DFT results

At the HSE06 level, AlGaSSeTe in P1 shows a calculated bandgap of 3.07 eV.